When Ir on Si's site in 3C-SiC (F-43m) (charge +1) is calculated with r2SCAN + T-matrix (remark: not checked against measurements; the defect's scattering is probably a little low; a charged defect's resonance can depend on the cell's size), the lowest resonant phonon-scattering frequency (sharp or broad, from the scattering phase shifts) is 3.5 THz.